DFT results

We ran a fit to the RPA's screening (on r2SCAN's bands) on SrH2 (Fm-3m, cubic) and found that its reciprocal screening length is 1.20 Å⁻¹.

We ran a fit to the RPA's screening (on r2SCAN's bands) on anti-Ruddlesden-Popper Sr4P2O (I4/mmm, tetragonal) and found that its reciprocal screening length is 1.21 Å⁻¹.